{"formula": "solid Fe(C11H16N)2 (C11H16N has SMILES c1cc[c-](CN2CCCCC2)c1)", "case": "molecular crystal in the P21/c structure, primitive cell of 2 formula units", "xc": "rev-vdW-DF2", "remark": "this method missed its lab check on differences between like compounds; probably too high, as the crystal has no thermal expansion or disorder; a very soft mode may overstate the entropy and pressure", "sublimation entropy at 298 K and 1 bar [J/(mol K)]": 250}